DFT results

Compound & Symmetry & System & Method & Remark & Theoretical energy gap at the surface [eV] \\
\hline
wurtzite cuprous iodide & P6$_{3}$mc, no. 186 & (10$\bar{1}$0)-oriented surface, top layer CuI, then CuI & r2SCAN+rVV10 & - & 1.73 \\
trigonal LaAgZnAs$_{2}$ (lanthanum silver zinc arsenide) & P3m1, no. 156 & (11$\bar{2}$0)-oriented surface, top layer LaAgZnAs$_{2}$, then LaAgZnAs$_{2}$ & r2SCAN meta-GGA & - & 0.56 \\
delafossite YbAgO$_{2}$ & - & (01$\bar{1}$2)-oriented surface, top layer O, then YbAg & r2SCAN meta-GGA & - & 0.63 \\
triclinic C$_{22}$H$_{24}$CuN$_{4}$O$_{4}$ & P$\bar{1}$, no. 2 & (010)-oriented surface, top layer H (out of C$_{2}$H), then CH$_{2}$, 2 C (out of C$_{2}$H) and H & r2SCAN+rVV10 & - & 1.86 \\
orthorhombic Bi$_{2}$TeO$_{6}$ & Cmce, no. 64 & (110)-oriented surface, top layer O, then Bi & r2SCAN meta-GGA & - & 1.89 \\
triclinic C$_{12}$H$_{12}$Br$_{3}$N$_{2}$Sb & P$\bar{1}$, no. 2 & (001)-oriented surface, top layer Br, then 2 H & r2SCAN+rVV10 & - & 2.67 \\
cubic Cs$_{2}$TaCl$_{6}$ (cesium tantalum chloride) & Fm$\bar{3}$m, no. 225 & (110)-oriented surface, top layer 2 Cl, then Cs$_{2}$TaCl$_{2}$ & r2SCAN+rVV10 & - & 0.25 \\
tetragonal SnGe$_{2}$Si & I$\bar{4}$2d, no. 122 & (110)-oriented surface, top layer Ge, then SnSi & r2SCAN meta-GGA & - & 0.00 \\
Te2O5 & P21 & (102) surface, ending in TeO over 3 O & r2SCAN meta-GGA & - & 1.69 \\
α-elemental boron & R$\bar{3}$m, no. 166 & (10$\bar{1}$4)-oriented surface, top layer B, then B & r2SCAN meta-GGA & - & 0.00 \\
monoclinic SnSiS$_{3}$ & P2$_{1}$/c, no. 14 & (010)-oriented surface, top layer S, then Sn & r2SCAN+rVV10 & - & 2.03 \\
rhombohedral TlDyTe$_{2}$ (thallium dysprosium telluride) & R$\bar{3}$m, no. 166 & (01$\bar{1}$2)-oriented surface, top layer Te, then TlDy & r2SCAN+rVV10 & 4f levels left out & 0.73 \\
anhydrite (calcium sulphate) & Cmcm, no. 63 & (001)-oriented surface, top layer O, then CaSO$_{2}$ & r2SCAN meta-GGA & - & 6.40 \\
fergusonite holmium orthoniobate & - & (010)-oriented surface, top layer 2 O, then Ho & r2SCAN meta-GGA & 4f levels left out & 4.14 \\
monoclinic NiV$_{2}$O$_{6}$·4H$_{2}$O & C2/c, no. 15 & (001)-oriented surface, top layer H, then O (out of VO$_{2}$H$_{2}$), O, VOH$_{2}$ (out of VO$_{2}$H$_{2}$) and 2 O & r2SCAN+U & - & 2.72 \\
monoclinic DyMoO$_{4}$Cl & C2/m, no. 12 & (001)-oriented surface, top layer Cl, then Dy, 2 O, O and Mo & r2SCAN meta-GGA & 4f levels left out & 2.33 \\